{"compound": "orthorhombic CoPtSi₂ (100) surface", "space_group": "Pmn2₁", "system": "5.1 Å thick film", "method": "r2SCAN", "electronic density of states near the Fermi level (within about 0.2 eV) [states/eV per atom]": 0.458}
{"compound": "rhombohedral GeTiO₃", "space_group": "R-3", "method": "HSE06", "theoretical band gap [eV]": 1.87}
{"compound": "SnPbSSe", "space_group": "P3m1", "system": "(11-20) surface, 8.1 Å film", "method": "LDA", "remark": "doubtful: the cells may differ in a second way, such as a distortion that only some of them made, so their differences needn't come from the stated change", "valence band maximum below the vacuum level [eV]": 4.68}
{"compound": "tetragonal MgVPBr", "space_group": "P4/mmm", "system": "neutral vanadium-on-Mg antisite defect, 32-atom supercell", "method": "PBE", "total magnetization of the cell [μ_B]": 1.7, "maximum spin magnetic moment on a single atom [μ_B]": 2.602}